Simulation summary

formula & space group & method & remark & E$_f$ [eV atom⁻¹] & experimental value \\
\hline
PbGe2Si5 & Pmm2 & r²SCAN & - & 0.16 & - \\
monoclinic NpLi$_3$S$_4$ & C2/c & MACE-MPA-0 (machine-learned potential) & - & -1.28 & - \\
orthorhombic ScOF (scandium oxide fluoride) & Pmmn & rev-vdW-DF2 & - & -3.90 & - \\
monoclinic Ti$_2$HfSe$_6$ & C2/m & GGA-PBEsol & - & -0.94 & - \\
CuGeBi2 & I-42d & DFT-LDA & doubtful: it includes the strain energy of another functional's geometry & 0.39 & - \\
LiAgC2N2 & R-3m & r²SCAN & - & -0.08 & - \\
tetragonal Mg$_2$TiO$_4$ (dimagnesium titanate) & I$\bar{4}$2d & DFT-LDA & doubtful: it includes the strain energy of another functional's geometry & -3.10 & Mg2TiO4 (Fd-3m): formation enthalpy = -2164 kJ/mol, or -3.2041 eV/atom (298 K) \\
trigonal Sn$_3$Hf$_2$S$_{10}$ & P$\bar{3}$m1 & MS-B86bl & doubtful: it includes the strain energy of another functional's geometry & -0.80 & - \\
tetragonal Ni$_5$Fe$_2$Cr & I4/mmm & SCAN+rVV10 & doubtful: it includes the strain energy of another functional's geometry & 0.03 & - \\
trigonal Ag$_2$Hg$_7$ & P$\bar{3}$1m & BEEF-vdW & doubtful: it relaxed to a cell whose proportions differ from the given one's by over 8% & 0.19 & - \\
PbFCl-type NdSF & - & SevenNet-0 (machine-learned potential) & - & -3.00 & - \\
rhombohedral CS$_2$ (carbon bisulfide) & R$\bar{3}$c & SCAN+rVV10 & doubtful: it includes the strain energy of another functional's geometry & 0.22 & - \\
Zn2Cd2S3Se & P4/mmm & r²SCAN & - & -0.60 & - \\
Au2MgZn & P4/mmm & GAM & - & -0.28 & - \\
trigonal CsScSe$_2$O$_8$ & P$\bar{3}$m1 & MACE-MPA-0 (machine-learned potential) & - & -1.68 & - \\
TaPt5 & C2/m & HSE & - & -0.66 & - \\
monoclinic TaNbAsBi & Cm & WC & doubtful: it includes the strain energy of another functional's geometry & -0.09 & - \\
Hg5SSeTe3 & No. 160 & DFT-LDA & doubtful: it includes the strain energy of another functional's geometry & -0.10 & - \\
cubic GdZn$_2$ & Fd$\bar{3}$m & SevenNet-0 (machine-learned potential) & not the ground state & -0.33 & - \\
Fe3Co2Ni5 & P3m1 & mBEEF & doubtful: it includes the strain energy of another functional's geometry & 0.01 & - \\
cubic Hg$_3$MgS$_4$ & P$\bar{4}$3m & HSE & - & -0.57 & - \\
MoIn2SbO8 & Cmmm & r²SCAN & - & -1.89 & - \\
rhombohedral SnSe$_2$ (stannic selenide) & R$\bar{3}$m & DFT-LDA & - & -0.37 & SnSe2 (P-3m1): formation enthalpy = -124.7 kJ/mol (298 K) \\
tetragonal In$_3$AgHf$_4$ & I4/mmm & optB88-vdW & doubtful: it includes the strain energy of another functional's geometry & -0.09 & - \\